Computed values

- ThBeB in P-6m2: r2SCAN meta-GGA calculated band gap 0.00 eV
- AgSb2Se3Cl in P-1: r²SCAN+rVV10 calculated band gap 0.48 eV
- NaHTe in P21/m: DD-r²SCANH with spin-orbit coupling calculated band gap 3.57 eV
- FeZn2H6 in Fm-3m: r2SCAN meta-GGA calculated band gap 2.61 eV